{"formula": "AlCr2VO6", "sg": "#146", "xc": "r2SCAN+U", "maximum magnetic moment on an individual atom [Bohr magnetons]": 2.42, "μ_0M_s [T]": 0.00, "energy of the lowest non-ferromagnetic order relative to the ferromagnetic state [meV per magnetic atom]": -27}
{"formula": "Tc3Al", "sg": "P4/mmm", "xc": "DFT-r2SCAN", "mass density [g/cm^3]": 9.48, "energy relative to competing phases [meV per atom]": 129, "atomisation energy per atom [eV per atom]": 5.81, "DOS at the Fermi level [per eV per atom]": 0.71}
{"formula": "AgI", "sg": "#156", "experiment": "AgI (phase not stated): density = 5.67 g/cm³ (298 K)", "xc": "r2SCAN+D4", "mass density [g/cm^3]": 6.60, "energy relative to competing phases [meV per atom]": 35}
{"formula": "Na2CdAl2Te5", "sg": "C2", "xc": "HSEsol", "formation energy [eV per atom]": -0.69}
{"formula": "LiAlC", "sg": "#62", "case": "compare: mixture", "xc": "DFT-PBEsol", "GGA-PBEsol atomic volume [A^3/atom]": 9.97, "energy of formation ΔEf (GGA-PBEsol) [eV per atom]": -0.145}
{"formula": "KYSn", "sg": "#62", "case": "no spin", "xc": "DFT-PBE", "calculated direct band gap [eV]": 0.71}
{"formula": "K2V2HCl5", "sg": "#38", "xc": "r2SCAN+rVV10", "mass density [g/cm^3]": 2.64, "energy relative to competing phases [meV per atom]": 55, "atomisation energy per atom [eV per atom]": 3.78}
{"formula": "Sr2(SeO3)(SeO4)", "sg": "#4", "xc": "DFT-r2SCAN", "total magnetic moment per atom [μ_B/atom]": 0.00}